DFT results

cubic YZr$_3$N$_4$ (space group Pm$\bar{3}$m), neutral N vacancy (VN) (next to 6 Zr), 32-atom supercell
functional: PBEsol
electronic DOS in a window of about ±0.4 eV centered on the Fermi energy: 0.304 states/eV per atom

hexagonal ZrNbN$_2$ (space group P6$_3$mc)
functional: HSEsol
electronic DOS in a window of about ±0.4 eV centered on the Fermi energy: 0.338 states/eV per atom

rhombohedral Zr$_3$Ru$_4$Ga (space group R$\bar{3}$m)
functional: r2SCAN+SOC
electronic DOS in a window of about ±0.4 eV centered on the Fermi energy: 0.382 states/eV per atom

TaSn4Se10 (space group P-3m1), Cl substituting for Se (site 2 of 5), 1 in 30
functional: rVV10
electronic DOS in a window of about ±0.4 eV centered on the Fermi energy: 0.318 states/eV per atom

cubic Mn$_{23}$C$_6$ (space group Fm$\bar{3}$m), Li substitutional on Mn (LiMn) (3-fold site), 1 of 23 replaced
functional: PBEsol
remark: doubtful
electronic DOS in a window of about ±0.4 eV centered on the Fermi energy: 1.040 states/eV per atom
DOS spin polarization near E$_F$: 7.60 %
net spin magnetic moment per cell: 8.589 μ_B
largest on-site spin moment: 1.884 μ_B

Sc3InO (space group Pm-3m), neutral In vacancy, 35-atom cell
functional: PBEsol
electronic DOS in a window of about ±0.4 eV centered on the Fermi energy: 0.719 states/eV per atom

cubic FePt$_6$Cu (space group Fm$\bar{3}$m)
functional: r2SCAN+rVV10
remark: not the ground state
electronic DOS in a window of about ±0.4 eV centered on the Fermi energy: 0.781 states/eV per atom
DOS spin polarization near E$_F$: -7.76 %
largest on-site spin moment: 3.530 μ_B

O3-NaTiS$_2$, neutral Ti vacancy (VTi), 28-atom supercell
functional: AM05
electronic DOS in a window of about ±0.4 eV centered on the Fermi energy: 0.401 states/eV per atom

W2Rh9Zn (space group P4/mmm)
functional: r2SCAN+D3(BJ)-ATM
electronic DOS in a window of about ±0.4 eV centered on the Fermi energy: 0.705 states/eV per atom

monoclinic Nb$_{11}$Mo (space group C2/m), neutral Nb vacancy (VNb) (site 2 of 5), 36-atom supercell
functional: HSE06
electronic DOS in a window of about ±0.4 eV centered on the Fermi energy: 1.097 states/eV per atom

tetragonal SrCuGe (space group P4/nmm), neutral Cu vacancy (VCu), 24-atom supercell
functional: PBEsol
electronic DOS in a window of about ±0.4 eV centered on the Fermi energy: 0.558 states/eV per atom

triclinic ordered Ge$_{2.5}$Si$_{2.5}$C (space group P1), P substitutional on Si (PSi) (site 5 of 5), 1 of 10 replaced
functional: GFN1-xTB (tight binding)
electronic DOS in a window of about ±0.4 eV centered on the Fermi energy: 0.305 states/eV per atom

monoclinic Sc$_4$SiTe$_3$ (space group P2/c), Se substitutional on Te (SeTe) (site 1 of 3), 1 of 12 replaced
functional: r2SCAN
electronic DOS in a window of about ±0.4 eV centered on the Fermi energy: 0.451 states/eV per atom

tetragonal ordered Hf$_{1.5}$Ti$_{0.5}$Pd (space group P4mm), neutral Pd vacancy (VPd) (8-fold site), 24-atom supercell
functional: vdW-DF
electronic DOS in a window of about ±0.4 eV centered on the Fermi energy: 0.770 states/eV per atom

tetragonal Cr$_2$Ga (space group I4/mmm)
functional: TPSS
electronic DOS in a window of about ±0.4 eV centered on the Fermi energy: 0.770 states/eV per atom

monoclinic SrRh$_2$As$_2$ (space group P2$_1$/c), (110) face, 7.8 Å thin film
functional: PBEsol
electronic DOS in a window of about ±0.4 eV centered on the Fermi energy: 0.403 states/eV per atom